{"formula": "C16H15BrN2S2", "sg": "P-1, No. 2", "xc": "r²SCAN+rVV10", "minimum C–H interatomic distance [Å]": 1.08, "minimum C–N interatomic distance [Å]": 1.31, "C–C nearest-neighbor distance [Å]": 1.35, "minimum C–S interatomic distance [Å]": 1.72, "minimum C–Br interatomic distance [Å]": 1.87}
{"formula": "RbNiRhBr6", "sg": "P312, No. 149", "xc": "r²SCAN+U+rVV10", "in-plane (ab) electron effective mass [m₀]": 6.9, "electron effective mass me* along the c direction [m₀]": 6.1}